First-principles data

Formula  Symmetry  System  Functional  Remark  E<sub>f</sub> [eV]
AuSbTe2  Cmmm  neutral Sb-on-Te antisite, 32-atom cell, from the pure elements  rev-vdW-DF2  doubtful  0.01
PtPd2Cu9  P4/mmm  neutral Pd vacancy, 48-atom cell, from the pure elements  r²SCAN+SOC  doubtful: it includes the strain energy of another functional's geometry  1.87
rhombohedral HfLaP<sub>2</sub>  R-3m  neutral boron at an interstitial site, supercell size: 28 atoms, reference: pure elements  r²SCAN  -  2.00
monoclinic Ag<sub>3</sub>SbTe<sub>4</sub>  C2/m  neutral tellurium-site vacancy (next to 5 Ag and 1 Sb), supercell size: 24 atoms, reference: pure elements  OFR2  doubtful: it includes the strain energy of another functional's geometry  1.09
rhombohedral Al<sub>3</sub>GaAs<sub>4</sub>  R3m  neutral aluminum-site vacancy (site 2 of 6), supercell size: 48 atoms, reference: pure elements  GGA-PBEsol  -  3.89
rhombohedral MoNb<sub>4</sub>S<sub>10</sub>  R3m  neutral sulfur-site vacancy (site 1 of 10), supercell size: 45 atoms, reference: pure elements  HSE06+D3(BJ)  doubtful: it includes the strain energy of another functional's geometry  2.70
triclinic SnInPt<sub>2</sub>Ba  P-1  neutral tin-on-indium antisite defect, supercell size: 30 atoms, reference: pure elements  HSE  doubtful: it includes the strain energy of another functional's geometry  -0.27
Ca4GaSb  P4/mmm  neutral Ga-on-Sb antisite, 24-atom cell, from the pure elements  SG4  doubtful: it includes the strain energy of another functional's geometry  2.19
MgZn3Sn2O8  C2/m  neutral Zn vacancy (6-fold site), 28-atom cell, from the pure elements  r²SCAN+D3(BJ)-ATM  -  6.27
hexagonal Zn<sub>6</sub>Mg<sub>6</sub>Ca  P6/mmm  neutral calcium-on-zinc antisite defect, supercell size: 39 atoms, reference: pure elements  PET-OMAD-S (machine-learned potential)  -  1.28
calcite-type NiCO<sub>3</sub>  -  neutral carbon interstitial, supercell size: 40 atoms, reference: pure elements  r²SCAN  not the ground state  5.56
tetragonal In<sub>8</sub>As<sub>7</sub>Sb  I-42m  neutral antimony-on-arsenic antisite defect (site 2 of 3), supercell size: 32 atoms, reference: pure elements  r²SCAN  -  0.45
trigonal HgIr<sub>2</sub>O<sub>6</sub>  P-31m  neutral iridium-site vacancy, supercell size: 27 atoms, reference: pure elements  MACE-MPA-0 (machine-learned potential)  -  3.58
tetragonal SnNb<sub>2</sub>Ti  P4<sub>2</sub>/mmc  neutral tin-on-niobium antisite defect, supercell size: 32 atoms, reference: pure elements  r²SCAN+SOC  doubtful: it includes the strain energy of another functional's geometry  0.24
orthorhombic AlTi<sub>3</sub>B<sub>4</sub>  Pmmm  neutral boron-site vacancy (8-fold site), supercell size: 32 atoms, reference: pure elements  r²SCAN+rVV10  -  3.02
orthorhombic Ga<sub>3</sub>AuCa<sub>4</sub>  Pmm2  neutral calcium-site vacancy (next to 4 Au and 3 Ga), supercell size: 32 atoms, reference: pure elements  GGA-PBEsol  -  2.19